DFT results

Calculations on Mo(CH2CHCH2)(ads) → Mo(CH2CHCH)(ads) + H(ads) on the Mo(110) surface with rev-vdW-DF2 (remark: this method puts whole depositions too far uphill) yield a ΔE_rxn (species adsorbed separately) of -0.23 eV.

Calculations on the reaction O-H* + MoO2Cl2 → O-MoO2Cl* + HCl at a full inhibitor layer of butylphosphonic acid (bound by BuPO3H2 + OH* → PC4H10O3* + H2O; 0.7 per nm²) on SiOCH model surface of methylated a-SiO2 (2.8 Si-CH3/nm², 1.4 OH/nm²) (1.45 nm² periodic slab model) with HSE06-D3(BJ)//r2SCAN+rVV10 (remark: not checked against measurements; one patch of a glass that a learned potential made; the slab may have a lower form) yield a reaction energy to the adsorbed products, relative to the separated reactants of 0.05 eV.

With rev-vdW-DF2, we obtain for the reaction Ru(EtCp)2* → Ru(cyclo[C(CHCH3)CHCHCHCH])(EtCp)* + H* on Ru(0001) (remark: this method puts whole depositions too far uphill) a ΔE_rxn (species adsorbed separately) of -2.03 eV.